Simulation summary

MACE-MPA-0 (machine-learned potential) predicts that SnGeSTe (space group R3m) (+0.8% biaxial strain in the (0001) plane) has a volume of 28 Å³/atom.